Task: estimate the r2SCAN+rVV10 result for a perovskite SrHfO3 supercell of 8 formula units with 1 Hf replaced by Sc and another 1 by Ta (lowest arrangement found, stress-free, space group P-1) (remark: not checked against measurements).
Answer: average distance from Sc to its bonded neighbors 2.096 Å, shortest bond distance involving scandium 2.074 Å, effective number of neighbours coordinating scandium 5.9, largest Sc displacement magnitude u_max from ideal positions 0.00 Å and largest O displacement magnitude u_max from ideal positions 0.45 Å

Q: What does HSE06 on r2SCAN geometries give for an H on metal at an O vacancy holding one H (charge +1) in amorphous In-Ga-Zn-O (In:Ga:Zn = 2:1:1) (remark: such values missed their lab check, which had only other elements; a learned potential made the glass; some sites include a lasting rearrangement of the glass)?
A: The ²H nuclear quadrupole coupling constant C_Q (mean absolute value, 20 sites) is 0.053 MHz, the lower end of the range of ²H C_Q magnitudes at 20 sites is 0.022 MHz, the upper end of the range of ²H C_Q magnitudes at 20 sites is 0.087 MHz, the site-to-site variation in the absolute ²H quadrupole coupling constant C_Q (1σ, 20 sites) is 0.018 MHz, the size of the quadrupole coupling C_Q of ²H (mean over the 3 sites where it's bonded to 1 Ga and 1 Zn) is 0.069 MHz and the size of the quadrupole coupling C_Q of ²H (mean over the 3 sites where it's bonded to 2 In) is 0.046 MHz.

Q: What does optB88-vdW//rev-vdW-DF2 give for the dissociation of TiBr4* into TiBr3* and Br* on the Si-terminated C54 TiSi2(111) surface precovered with 17.6 Ti atoms/nm² (1.36 nm² cell) (remark: the same calculation in rev-vdW-DF2 missed its lab check on clean surfaces' barriers; the clean surface's value is doubtful)?
A: The transition-state energy relative to that on the clean surface, both referenced to the gas phase is -5.15 eV.

Task: estimate the HSE06 result for the Al_Si–H_i complex in quartz (silica) (No. 154) (charge -1, spin 1/2, about C1 symmetry, nucleus: O with 2 Si at 1.60 to 1.63 Å, 2.41 Å from the atom with the most spin) (remark: this charge is never the stable one).
Answer: atomic p spin population ρp (PAW sphere) 0.016 electrons

Q: What does r2SCAN give for an In atom (bonded to 5 O; 3.80 Å from the defect) at an O vacancy (charge +2; the missing O was bonded to 2 In and 2 Zn; nearest metals Zn at 2.4 Å, In at 2.4 Å, In at 2.4 Å, Zn at 2.9 Å and Zn at 3.4 Å) in amorphous In-Ga-Zn-O (In:Ga:Zn = 1:1:4) (remark: such values missed their lab check, which had only other elements; a learned potential made the glass)?
A: The ¹¹⁵In quadrupole coupling C_Q (eQV_zz/h) is -252 MHz and the quadrupole asymmetry parameter η is 0.78.

Q: What does G0W0 from r2SCAN + r2SCAN relaxation energies give for the point defect Cr_La in A-type lanthanum oxide (remark: less sure for a partly filled d or f shell; r2SCAN misplaces the host's 4f levels; the host's gap may be too narrow; not converged with the cell's size; not checked against measurements)?
A: The (3+/2+) defect level above the top of the valence band is 1.22 eV.

Task: estimate the HSE06 result for Cr on Hf's site in monoclinic HfO2 (P21/c) (charge -1, spin 3/2, about C1 symmetry, nucleus: O with 1 Cr at 2.09 Å and 3 Hf at 2.13 to 2.24 Å, 2.09 Å from the atom with the most spin).
Answer: principal component of A(¹⁷O) with the smallest absolute value 1.45 MHz, ¹⁷O A-tensor eigenvalue of intermediate magnitude 1.63 MHz, largest-magnitude principal value of the ¹⁷O hyperfine tensor 3.85 MHz and core-polarisation term of the isotropic ¹⁷O HFCC -0.31 MHz

Q: What does r2SCAN give for an O atom (bonded to 2 In, 1 Ga and 1 Zn; 2.59 Å from the defect) at an O vacancy holding one H (charge +1; as H on metal; the missing O was bonded to 2 In and 2 Zn; nearest metals Zn at 1.8 Å, Zn at 1.8 Å, In at 2.6 Å, In at 2.7 Å and Ga at 2.8 Å) in amorphous InGaZnO4 (cooled at 270 K/ps) (remark: not checked against measurements; a learned potential made the glass; without the cell's charged background, about 0.2 eV higher per unit of positive charge; with the core hole its sign may differ)?
A: The O 1s binding energy shift in the initial-state approximation, relative to the O mean in the pristine film is -0.03 eV and the initial-state O 1s core-level binding energy shift relative to the same atom in the defect-free structure is 0.24 eV.

Q: What does LDA give for polar Pca2₁ ZrO2 with cation-site fractions of 6.25% La and 6.25% Ta (stress-free, one quasi-random Zr28La2Ta2O64 cell, single domain, axis 1 the long one and 3 along the polarization as counted from fluorite) (remark: not checked against measurements)?
A: The elastic constant C11 is 375 GPa, the elastic constant C22 is 384 GPa, the elastic constant C33 is 352 GPa, the elastic constant C23 is 135 GPa, the elastic constant C13 is 125 GPa and the elastic constant C12 is 160 GPa.

Q: What does PBEsol ΔSCF on r2SCAN+rVV10 geometries give for a C atom (in C2F3O2; bonded to 3 F and C) of the adsorbed product of the step OH* + CF3COOH → O2CCF3* + H2O on ZrO2(-111) (monoclinic, hydroxylated, bridging OH at 4.5 nm⁻²) (coverage 0.75 per nm²) (remark: not checked against measurements; the product may have lower forms)?
A: The C 1s XPS chemical shift referenced to the C atom bonded to C and 3 F in the free CF3COOH molecule is -1.84 eV.

Q: What does r2SCAN on HSE06 geometries give for the point defect Mg_Ti in tetragonal strontium titanate (No. 140) (charge -1, spin 1/2, about C1 symmetry, nucleus: O with 2 Ti at 1.98 to 2.11 Å and 3 Sr at 2.68 to 2.79 Å, 2.38 Å from the atom with the most spin) (remark: this charge is never the stable one; some of the distortion may be the host's own; in a test radical the isotropic part was over 25% off the all-electron value)?
A: The ¹⁷O isotropic hyperfine coupling constant is -60.0 MHz and the electron–nuclear dipolar coupling constant T for ¹⁷O (A∥ = A_iso + 2T) is -62.7 MHz.

Q: What does HSEsol give for the V_La–V_O complex in rhombohedral perovskite lanthanum aluminate (in its lowest form at each charge) (remark: rough, as the host's stress is far from linear; not checked against measurements)?
A: The relaxation volume in charge state -1 with the Fermi level at the valence band maximum is -0.8 Å3, the ΔV_rel (q = -1, EF = EC) is 1.0 Å3, the strain derivative of the defect formation energy, dE_f/dε, for biaxial tension in the (001) plane, q = -1, EF at the VBM is 89 meV/%, the dE_f/dε for uniaxial stress ∥ [100] (ε > 0 in tension, q = -1, EF = E_VBM, min. over orientations) is -56 meV/% and the upper limit over orientations of the formation energy vs. tensile strain slope, uniaxial stress along [100], charge -1, Fermi energy at the valence band edge is 53 meV/%.